First-principles data

Compound  Symmetry  Case  Functional  E_f [eV per atom]  measured
AgRbTe  P4/nmm  -  GGA-PBE  -0.6  -
KLiTe2Zn  I-4m2  -  r²SCAN  -1.0  -
BeGe2Te  R3m  -  r2SCAN+rVV10  -0.1  -
MnSb2Th  P4/nmm  -  r²SCAN  -0.7  -
CoMn3O8Tl  R3m  -  r2SCAN+rVV10  -1.8  -
cadmium metasilicate (CdSiO3)  C2/c  -  r²SCAN  -2.3  CdSiO3 (phase not stated): formation enthalpy -284.5 kcal/mol (298 K)
LiCrTcO4  Pmma  -  r2SCAN+U  -2.1  -
CeNb5O14  P21/m  -  r²SCAN  -3.0  -
BMnW  P4/mbm  NM calculation  r²SCAN  -0.1  -
As2Hf7Sb4Ti5  P-4m2  -  r²SCAN  -0.7  -
LiMg2F5  Cc  -  r²SCAN  -3.6  -
RbLaS2  P-3m1  -  r²SCAN  -2.1  -
Cs2F6V  I4/mmm  -  r2SCAN+U  -3.2  -
NaF·3H2O  Imm2  -  r2SCAN+rVV10  -1.4  -
Ca2La6O9  P-3m1  -  r²SCAN  -3.2  -
Al2MgN4Zr  R-3m  -  r²SCAN  -1.4  -